Computed values

PBEsol+D3(BJ) predicts that C (space group Fd-3m) (+2% biaxial strain in the (110) plane) has a lowest zone-center optical phonon frequency (negative if imaginary) of 1244 cm-1.
HSE06@PBE predicts that monoclinic Ba3SrO2Cl4 (space group Cm) has a calculated band gap E_g of 5.00 eV.
GGA-PBE gives TiO2 (space group Fd-3m) (at 1.5 GPa) an electron effective mass m* of 0.95 m_e. As measured, TiO2 (anatase, I41/amd) at ambient pressure has an electron mass of 1 m_e (single crystal).
LDA predicts that tetragonal PtPdNi2 (space group I-4m2) has a density of states within about 0.2 eV of the Fermi energy of 1.582 states/eV per atom, an avg. Fermi velocity v_F of 2.455 10⁵ m/s, a spin polarization ratio near the Fermi energy of -61.37 % and a max. atomic spin moment m_s of 0.725 μB.
GGA-PBE gives L12 LaPb3 (remark: doubtful) an avg. Fermi velocity v_F of 5.162 10⁵ m/s.
GGA-PBEsol predicts that cubic MnFe (space group Pm-3m) (uniaxially strained by +3% along [111]) has a unit-cell parameter a of 2.788 Å, a D_calc of 8.496 g/cm^3, a ⟨d_NN⟩ of 2.395 Å, a shortest bond length from Fe to its first coordination sphere of 2.395 Å, a longest center-to-vertex distance in the Fe coordination polyhedron of 2.473 Å and an average lateral strain of -0.659 %.
PET-OMat-S (machine-learned potential) gives orthorhombic HfNbSi4 (space group Amm2) a B_0 of 140 GPa.
GGA-PBEsol predicts that MgZnGe2O4 (space group Pm) (Pm order with 58% unlike pairs) has an atomic volume of 13.5 Å3/atom.